Simulation summary

With HSE06, we obtain for TiSnO3 [R3m] an assured hole density-of-states effective mass (HSE06) of 2.31 m_0.